DFT results

Within rVV10, C10H8Br2F2Sb2Pt [P-1] (+2% biaxial strain in the (100) plane, other dimensions held) is found to have a ΔE vs. the undeformed cell of 1.462 meV per atom and a ⟨σ$_∥$⟩ (tension positive) of 0.746 GPa.
Within PBEsol, PtGeTe [Pca2$_1$] is found to have a formation energy per atom of -0.50 eV/atom.
Within HSE06, MgP2O6 [P-31m] (on the lattice of MgAs2O6) is found to have a bulk modulus B$_0$ of 95 GPa.
Within r2SCAN, Cd$_3$Zn$_2$S$_3$Te$_2$ [R3m] is found to have a cell volume per atom of 26.6 Å3/atom.
Within r2SCAN, GaNiZr$_4$N$_2$ [P$\bar{6}$m2] (+1.5% biaxial strain in the (0001) plane) is found to have a cell volume per atom of 15.7 Å3/atom.
AuAgS [Ima2] was studied in HSE06+D3(BJ), where its calculated E$_g$ (direct) equals 1.717 eV and its median energy of optical excitations equals 4.766 eV.
PdNbSi [Pnma] was studied in optB86b-vdW, where its calculated bandgap equals 0.00 eV.
LiCdInTe2Se [Cm] was studied in evGW@r²SCAN, where its calculated bandgap equals 2.40 eV.
AgCrTe$_4$ [P2/m] was studied in MACE-MPA-0 (machine-learned potential), where its formation energy per atom equals -0.12 eV/atom.
Measurements on NiPdF6 (LiSbF6 type, R-3) find a saturation moment per atom of 0.177 μB (4.2 K, magnetization vs 1/H). NiPdF$_6$ [R$\bar{3}$] (spins up-down-up-down) was studied in PBEsol, where its magnetization M equals 0.00 Bohr magnetons per atom.
Fe2Si [P-62m] (at 6 GPa) was studied in MACE-MPA-0 (machine-learned potential) (remark: doubtful: it relaxed to a cell whose proportions differ from the given one's by over 8%), where its cell volume per atom equals 10.9 Å3/atom.
Pb$_2$BeMgP$_4$ [I$\bar{4}$] was studied in PBEsol (remark: doubtful: the gap is so narrow that the bands may be inverted), where its electron effective mass equals 0.21 mₑ.
Within PBEsol, InB$_3$N$_3$P [Amm2] (at 2 GPa) is found to have a cell volume per atom of 13.7 Å3/atom.
ReAu3Cu [C2/c] (-1% biaxial strain in the (100) plane) was studied in MACE-MPA-0 (machine-learned potential), where its ΔE vs. the undeformed cell equals 2.628 meV per atom and its ⟨σ$_∥$⟩ (tension positive) equals -2.676 GPa.
Within r2SCAN, C14 Os$_2$Y [P6$_3$/mmc] (+2.4% biaxial strain in the (0001) plane) is found to have a cell volume per atom of 18.1 Å3/atom.
Within r2SCAN, Au$_3$Pd$_2$La$_2$ [C2/m] is found to have a cell volume per atom of 21.7 Å3/atom.
Within r2SCAN, Pt3PdGe4 [Pm] is found to have a Debye temperature derived from elastic moduli of 293.2 K.
Within HSE06, Ag$_2$RhSrF$_8$ [I$\bar{4}$m2] (at 8 GPa) is found to have a calculated bandgap of 0.00 eV.
Al$_2$NiRu$_2$ [I4mm] was studied in HSE06, where its calculated bandgap equals 0.00 eV.
NiNbGe [Pnma] (+1% biaxial strain in the (001) plane) was studied in PBEsol, where its calculated bandgap equals 0.00 eV.
MgZn2Cl6 [C2/m] (on the lattice of MgMn2Cl6) was studied in r²SCAN+rVV10, where its calculated E$_g$ (direct) equals 4.920 eV.
HgAsP [C2] (-3.6% uniaxial strain along [010], other dimensions held) was studied in HSE06, where its calculated bandgap equals 0.00 eV.
Cd$_2$ZnFe$_3$ [P4/mmm] was studied in LDA, where its cell volume per atom equals 13.5 Å3/atom.
Within PBEsol, HfBi$_2$CaO$_6$ [R3] is found to have a bulk modulus B$_0$ of 98 GPa.